| Crystal | System | Theory | Remark | Out-of-plane polar cation-anion offset in cation plane 1 [Å] | Out-of-plane polar cation-anion offset in cation plane 2 [Å] | Out-of-plane polar cation-anion offset in cation plane 3 [Å] | Out-of-plane polar cation-anion offset in cation plane 4 [Å] | Out-of-plane polar cation-anion offset in cation plane 5 [Å] | Out-of-plane polar cation-anion offset in cation plane 6 [Å] |
|---|---|---|---|---|---|---|---|---|---|
| shorted MIM capacitor with a wurtzite Al<sub>0.67</sub>Sc<sub>0.33</sub>N(0001) dielectric and Pt(111) electrodes | 8 cation planes thick, ordered alloy with zigzag chains of the rarer cation, fcc Pt strained to fit the film, abrupt single-domain model, polarized from bottom to top, with one added H atom in the bottom electrode, one per 55 Å², neutral cell, planes counted from the interface that the polarization points away from | r²SCAN+rVV10 | not checked against measurements | 0.44 | 0.51 | 0.52 | 0.51 | 0.51 | 0.51 |
| wurtzite ZnO(0001) thin film sandwiched between NiAl(110) electrodes under short-circuit conditions | 8 cation monolayers, CsCl-structured NiAl epitaxially strained to the film, atomically sharp interfaces, single domain, layers counted from the interface P points away from | r²SCAN+rVV10 | not checked against measurements | 0.67 | 0.66 | 0.65 | 0.65 | 0.65 | 0.65 |